Computed values

Q: What does mTASK give for tetragonal Lu2GeMoO8 in I-4?
A: The average electron effective mass is 3.26 m_e.

Q: What does DFT-HSE06 give for tetragonal ZrCd3 in P4/mmm?
A: The density of states within about 0.2 eV of the Fermi energy is 0.424 states/eV per atom and the mean magnitude of the group velocity on the Fermi surface is 7.169 10⁵ m/s.

Task: estimate the PET-OMAD-S (machine-learned potential) result for HfZr3O in Pm-3m (remark: without LO-TO splitting).
Answer: maximum zone-center phonon frequency (no LO-TO splitting) 450 1/cm

Q: What does DSH give for CsLiZnTe2 in I-4m2?
A: The computed band gap Eg is 3.08 eV.

Task: estimate the DFT-r2SCAN result for monoclinic Pt3PdSr4As4 in C2.
Answer: computed band gap Eg 0.00 eV

Task: estimate the MACE-MPA-0 (machine-learned potential) result for orthorhombic ordered W0.5Mo0.5C in Pmm2 (remark: without LO-TO splitting).
Answer: maximum zone-center phonon frequency (no LO-TO splitting) 607 1/cm

Q: What does DFT-HSE06 give for tetragonal BiZrY in I4/mmm?
A: The frequency of the lowest Γ-point optical mode (negative values denote imaginary frequencies) is 67.33 1/cm.

Task: estimate the DFT-PBEsol result for BaCd2O3 in Immm.
Answer: computed band gap Eg 0.53 eV

Q: What does DFT-r2SCAN give for TiSi5C6 in R3?
A: The formation energy from the elements is -0.29 eV/atom.

Task: estimate the HSE03 result for monoclinic AuCuBaF6 in C2.
Answer: V/N 17.0 Å³/atom

Task: estimate the DFT (LDA) result for trigonal Ag2AuY3 in P-3m1.
Answer: V/N 22.0 Å³/atom

Q: What does DFT-r2SCAN give for rhombohedral Ge5SSe3Te in R3m?
A: The V/N is 24.0 Å³/atom.

Task: estimate the DFT-r2SCAN result for tetragonal In2MgGeN4 in I-42m.
Answer: average electron effective mass 0.14 m_e

Q: What does DFT-HSE06 give for cubic PdRuP in F-43m?
A: The density of states within about 0.2 eV of the Fermi energy is 0.306 states/eV per atom and the mean magnitude of the group velocity on the Fermi surface is 9.066 10⁵ m/s.

Q: What does DFT-r2SCAN give for Al3AsSb2 in P3m1 (at 0.5 GPa)?
A: The volume strain εV is -0.806 %.

Task: estimate the SCAN+rVV10 result for monoclinic WMoZn2S8 in P2.
Answer: computed band gap Eg 0.00 eV

Task: estimate the DFT-HSE06 result for ZrCo2Al in I4/mmm (remark: doubtful).
Answer: V/N 15.1 Å³/atom

Q: What does DFT-r2SCAN give for tetragonal PtTiZr2 in P4/mmm?
A: The density ρ is 9.207 g/cm3, the nearest-neighbor distance averaged over all atoms is 2.902 Å, the lattice parameter along the a axis is 3.337 Å, the cell parameter along the c axis is 6.891 Å and the average nearest-neighbor distance at the 8-coordinate Pt site is 2.882 Å.

Q: What does MACE-MPA-0 (machine-learned potential) give for PtSi2 in Pnnm?
A: The formation energy from the elements is -0.48 eV/atom.

Task: estimate the mBJ result for rhombohedral CrZnF6 in R-3.
Answer: max. atomic spin moment ms 1.601 μB

Q: What does DFT-PBEsol give for tetragonal PbSiGe6 in I-4 (under biaxial strain of +1% in the (001) plane)?
A: The V/N is 24.6 Å³/atom.

Q: What does DFT-r2SCAN give for CoPt3 in R-3m?
A: The frequency of the lowest Γ-point optical mode (negative values denote imaginary frequencies) is 49.65 1/cm.

Task: estimate the r2SCAN+SOC result for RbAgC2 in P4/mmm.
Answer: formation energy from the elements 0.27 eV/atom

Task: estimate the LAK result for monoclinic Ga2InAlP3As in Cm.
Answer: computed band gap Eg 1.93 eV